LiAlSe2 (space group P212121); r2SCAN; net magnetic moment μ 0.00 μB/atom